Calculated properties

With DFT (PBEsol), we obtain for Mg2Zr3H10 in R-3m a net magnetic moment μ of 0.00 μ_B/atom. With r2SCAN+rVV10, we obtain for TlBiW2O8 in I-4 a net magnetic moment μ of 0.00 μ_B/atom. Calculations on WMoGe2As2 in Cm with hybrid DFT (HSE06) yield a net magnetic moment μ of 0.00 μ_B/atom. With r2SCAN+rVV10, we obtain for MgZnSi2P4 in I-4 a net magnetic moment μ of 0.00 μ_B/atom. Calculations on BaPtH3 in C2/c with r2SCAN+rVV10 yield a net magnetic moment μ of 0.00 μ_B/atom. Calculations on Tl2AgAl3Si3O12 in P3 with DFT (r2SCAN) yield a net magnetic moment μ of 0.00 μ_B/atom. Calculations on NaLi4F5 in Immm with DFT (r2SCAN) yield a net magnetic moment μ of 0.00 μ_B/atom. Calculations on Co5Ga8 in P4/mmm with DFT (r2SCAN) yield a net magnetic moment μ of 0.00 μ_B/atom. With DFT (r2SCAN), we obtain for BaPb3Dy2Ta2O12 in P21 (remark: 4f moments left out) a net magnetic moment μ of 0.00 μ_B/atom. Calculations on InAl4N5 in I-4m2 with DFT (r2SCAN) yield a net magnetic moment μ of 0.00 μ_B/atom. With r2SCAN+rVV10, we obtain for Bi2OSe2 in P4/nmm a net magnetic moment μ of 0.00 μ_B/atom. Calculations on LiGaTiGeO6 in R3 with DFT (PBEsol) yield a net magnetic moment μ of 0.00 μ_B/atom.